Computed values

According to PET-OMat-S (machine-learned potential), Ba2Cu3AgO4 [C2/m] (at 1.5 GPa) has a lowest zone-center optical phonon frequency (negative if imaginary) of 31.26 cm^-1.

At the PET-MAD-S 1.6 (machine-learned potential) level, ZrHfZn intermetallic [I4mm, no. 107] (on the lattice of ZrTiZn) shows a lowest zone-center optical phonon frequency (negative if imaginary) of 145.2 cm^-1.

According to MS-B86bl, VMoN (vanadium molybdenum nitride) [P4/nmm, no. 129] has a V/N of 11.1 A^3/atom.

At the MACE-MPA-0 (machine-learned potential) level, AgGeSb [P6₃mc, no. 186] (remark: without LO-TO splitting) shows a highest-frequency Γ mode without LO–TO splitting of 139 cm^-1.

According to GGA-PBEsol, NbAu₂ intermetallic [P6/mmm, no. 191] has a resistivity–mean free path product in the basal plane of 27.92 10⁻¹⁶ Ω m² and a product of resistivity and electron mean free path along the c direction of 8.842 10⁻¹⁶ Ω m².

According to GGA-PBEsol, MgSbS₂Cl [C2/m, no. 12] has an ε_s of 21.7.

At the r2SCAN+D4 level, La₂InCd intermetallic [P4/mmm, no. 123] shows a heat of formation of -0.52 eV per atom.

According to vdW-DF3-opt2, PdAuIn2 [P4/mmm] has a heat of formation of -0.28 eV per atom.